Calculated properties

Compound; Case; Functional; Remark; Result
α-quartz SiO2(10-10) with 7.6 vicinal silanols per nm²; "etch step (*O)SiF3 + HF(g) → *OH + SiF4(g) (HF breaking the last Si-O back bond; once the site has reacted with 2 HF), 1.31 nm² slab model"; HSE06-D3(BJ)//r²SCAN+rVV10 with a CCSD(T) cluster correction; r2SCAN+rVV10 missed its lab check on barriers; "activation barrier (from the adsorbed state) 1.48 eV; transition-state energy (relative to the separated reactants) 0.92 eV; reverse barrier (from the adsorbed products) 1.41 eV"
clean (11-20) AlN; "reaction GeH4(g) → GeH3* + H* (dissociative adsorption; GeH3 goes to the N atom and H to the Al atom) at two bonded surface atoms (bare Al and bare N), lateral cell size 1.07 nm²"; HSE06-D3(BJ)//r²SCAN+rVV10; r2SCAN+rVV10 missed its lab check on barriers; "activation barrier (from the adsorbed state) 0.62 eV; transition-state energy (relative to the separated reactants) -0.13 eV; reverse barrier 1.23 eV"